Calculated properties

Ni1 S4 V2 (Fd3̄m) | r2SCAN meta-GGA | Ni 3d contribution to N(E_F) in states per eV per Ni atom: 0.83 | V 3d contribution to N(E_F) in states per eV per V atom: 1.94 | S 3p contribution to N(E_F) in states per eV per S atom: 0.17
Ba3 N1 Sn1 (P6₃/mmc) | r²SCAN+rVV10 | number of 2p electrons per nitrogen atom in filled states: 4.7 | nitrogen 2p band centre (filled states only, Fermi level at zero): -1.34 eV
Ca6 P1 S4 (Cmcm) | r2SCAN meta-GGA | total magnetic moment per atom: 0.09 μB per atom
Al4 Pd5 Ti1 (P4/mmm) | r2SCAN meta-GGA (remark: metallic, and in good metals electrons carry most of the heat) | B/G ratio: 2.91 | P-wave velocity V_P: 5.59 km/s | transverse sound velocity: 2.71 km/s | mean sound velocity v_m: 3.05 km/s | Debye temperature: 372 K | minimum phonon thermal conductivity: 1.0 W/m-K
Fe9 Hf1 Ta2 (R3̄m) | r2SCAN meta-GGA | total magnetic moment per atom: 1.53 μB per atom
Cs2AgCeBr6 (Fm-3m) | r²SCAN+U | centre of gravity of the occupied Ce 4f states with respect to the top of the valence band: -0.15 eV | number of 4p electrons per bromine atom in filled states: 5.5 | centre of gravity of the occupied Br 4p states with respect to the top of the valence band: -2.48 eV
Ga8 La3 Pd3 (Immm) | r2SCAN meta-GGA | number of 4s electrons per gallium atom in filled states: 1.0 | gallium 4s band centre (filled states only, Fermi level at zero): -6.63 eV | number of 4p electrons per gallium atom in filled states: 2.1 | gallium 4p band centre (filled states only, Fermi level at zero): -2.96 eV
Ce1 Cs3 Sc2 Te6 (C2/m) | r²SCAN+rVV10 | m_e*: 0.73 m₀